Computed values

## gas-phase H-atom attack on Ni(dmap)2 that leaves Ni(CH3N(CH3)CHCH(CH3)O)(dmap) and releases H2, dmap: 1-dimethylamino-2-propoxide
ωB97M-V//ωB97X-D3(BJ) (ωB97X-V for some structures) results
remark: this method missed its lab check on transition metals' reaction enthalpies; spin-contaminated
heat of reaction ΔH at 298 K: -42.0 kJ mol⁻¹
reaction Gibbs free energy (T = 100 °C, p = 1 bar): -62.4 kJ mol⁻¹
reaction Gibbs free energy (T = 200 °C, p = 1 bar): -67.5 kJ mol⁻¹
reaction Gibbs free energy (T = 300 °C, p = 1 bar): -72.6 kJ mol⁻¹
reaction Gibbs free energy (T = 400 °C, p = 1 bar): -77.6 kJ mol⁻¹

## gas-phase reaction CF2CCHCCF → CFCCHCCF + F
r2SCAN-D4//PBE0-D3(BJ) results
remark: not checked against measurements
ΔH_rxn at 298 K: 450.1 kJ mol⁻¹

## gas-phase reaction Al(N(CH3)2)2(hfac) → Al(N(CH3)2)(hfac) + N(CH3)2, hfac: hexafluoroacetylacetonate
CCSD(T)//PBE0-D3(BJ) results
remark: not checked against measurements
ΔH_rxn at 298 K: 288.9 kJ mol⁻¹

## gas-phase reaction Ru(CH2CHCHCH2)(CO)3 → Ru(CH2CHCHCH2)(CO)2 + CO
r2SCAN-D4//PBE0-D3(BJ) results
remark: the same calculation in ωB97M-V missed its lab check
ΔH_rxn at 298 K: 183.2 kJ mol⁻¹